Computed values

a-SiO2 (4.1 OH/nm²), reaction [C4H12NSi]* + Ru(cymene)(chd) → [C4H12NSi]Ru(cymene)* + chd (Ru(cymene)(chd) = (1,3-cyclohexadiene)(p-cymene)ruthenium) at a full inhibitor layer of bis(dimethylamino)dimethylsilane (bound by SiMe2(NMe2)2 + H* → SiC4H12N* + C2H7N; 2.1 per nm²), 1.45 nm² slab cell, gas phase at 10 Pa | transition-state theory on optB88-vdW//r²SCAN+rVV10 (remark: not checked against measurements; a spectator ligand has slipped on or left its metal; no saddle was found; one patch of a glass that a learned potential made; the products lie above the transition state; the slab has a lower form; with estimated vibrations) | log10 of net reaction events per site per second at 150 °C, disregarding competing reactions -28.1 | log10 of net reaction events per site per second at 250 °C, disregarding competing reactions -22.7 | log10 of net reaction events per site per second at 350 °C, disregarding competing reactions -19.1
amorphous InGaZnO4 of low density (4.75 g/cm³), O atom (neighbours Zn at 1.92 Å (which has 4 O), In at 2.09 Å (4 O), In at 2.45 Å (6 O), In at 2.48 Å (5 O); 2.73 Å from the defect) at an O vacancy (charge +2; the missing O was bonded to 2 In and 1 Zn; nearest metals In at 2.2 Å, Zn at 2.3 Å, In at 2.4 Å, Ga at 3.2 Å and In at 3.5 Å) | LAK ΔSCF on r²SCAN geometries (remark: not checked against measurements; a learned potential made the glass; includes a lasting rearrangement of the glass; without the cell's charged background, about 0.2 eV higher per unit of positive charge) | O 1s core-level binding energy shift relative to the O average in the defect-free film 0.03 eV